Calculated properties

compound  symmetry  case  method  volume per atom [Å³ per atom]
ordered Sn0.5Si0.5O2  C2  under uniaxial strain of -1% in the [100] direction  PET-OMat-S (machine-learned potential)  18.6
HfSnS2Se2  P3m1  (0001) in-plane biaxial strain of -3%  PBE+D3(BJ)  22.7